Computed values

| Crystal | Symmetry | Method | Remark | Result |
|---|---|---|---|---|
| NbTcO4 | I4_1md | DFT (r2SCAN) | - | average net Bader charge per Nb atom 2.69 e; average net Bader charge per Tc atom 1.92 e; average net Bader charge per O atom -1.15 e |
| V5NiPt4 | P4/mmm | DFT (r2SCAN) | - | μ_Ni 0.36 Bohr magnetons |
| MgMn2Fe2(PO4)4 | Pm | r²SCAN+U | - | E_above_hull 74 meV/atom; density 3.59 g cm⁻³ |
| HgCd2Te3 | Cmc2_1 | r²SCAN+rVV10 | - | bulk-to-shear modulus ratio 3.28; longitudinal sound velocity 3.05 km s⁻¹; transverse acoustic velocity 1.42 km s⁻¹; mean sound velocity vm 1.60 km s⁻¹; Debye temp. 146 K; κph,min 0.31 W/m-K |
| SrAg3Al | Cmcm | DFT (r2SCAN) | - | volume 22 Å^3/atom |
| Pd9InBi2 | P4/mmm | DFT (r2SCAN) | - | free-carrier plasma frequency 2.78 eV; Fermi velocity vF (rms) 3.97 ×10⁵ m/s; product of resistivity and mean free path 27.8 ×10⁻¹⁶ Ω m²; ωp,min 2.17 eV; largest principal value of ωp 3.04 eV; ρ × λ (best axis) 23.2 ×10⁻¹⁶ Ω m² |
| La3YS4 | C2/m | DFT (r2SCAN) | - | Vzz at the Y nucleus 0.74 ×10²¹ V/m²; EFG asymmetry parameter η at the Y site 0.37 |
| La2AgAu4Al3 | P-4m2 | DFT (r2SCAN) | - | modulus of rigidity 20.3 GPa; elastic modulus (E) 56.9 GPa; ν 0.40; density 9.77 g cm⁻³; B 97.5 GPa; universal anisotropy index A^U 0.40 |
| Nb2Co4P3 | P-62m | DFT (r2SCAN) | metallic, and in good metals electrons carry most of the heat | bulk-to-shear modulus ratio 1.98; longitudinal sound velocity 7.21 km s⁻¹; transverse acoustic velocity 3.96 km s⁻¹; mean sound velocity vm 4.42 km s⁻¹; Debye temp. 573 K; κph,min 1.6 W/m-K |
| K2PbCuCl6 | P21/c | r²SCAN+U+rVV10 | - | 3p orbital population per K atom (occupied states) 6.0; centroid of the occupied K 3p PDOS (E_VBM = 0) -12.08 eV; 6s orbital population per Pb atom (occupied states) 1.9; centroid of the occupied Pb 6s PDOS (E_VBM = 0) -6.30 eV; 6p orbital population per Pb atom (occupied states) 1.3; 3d orbital population per Cu atom (occupied states) 9.3 |
| Zr5Co2Ge | I4/mcm | DFT (r2SCAN) | - | 4p orbital population per Ge atom (occupied states) 3.2; normalized first moment of the occupied Ge 4p projected density of states about EF -2.80 eV |
| BaCa2(AsO4)2 | R-3 | hybrid DFT (HSE06) | - | calculated Eg (direct) 6.09 eV; calculated electronic band gap Eg with SOC included 5.98 eV |
| TlMg(SO4)2 | R-3 | DFT (r2SCAN) | - | nearest-neighbour bond length d(S–O) 1.47 angstrom; nearest-neighbour bond length d(Mg–O) 2.06 angstrom; nearest-neighbour bond length d(Tl–O) 2.81 angstrom |
| RbAl(SO4)2 | P-3m1 | DFT (r2SCAN) | - | Eg (r2SCAN, no SOC) 6.49 eV |
| Ba2BiCuS5 | Cmc2_1 | r²SCAN+rVV10 | - | average net Bader charge per Ba atom 1.48 e; average net Bader charge per Bi atom 1.36 e; average net Bader charge per Cu atom 0.68 e; average net Bader charge per S atom -1.00 e |
| C10H8Hg2N6S4 | C2/c | r²SCAN+rVV10 | - | average QTAIM atomic volume of Hg 22.9 Å3; average QTAIM atomic volume of C 9.9 Å3; average QTAIM atomic volume of N 18.1 Å3; average QTAIM atomic volume of H 6.2 Å3; average QTAIM atomic volume of S 25.9 Å3 |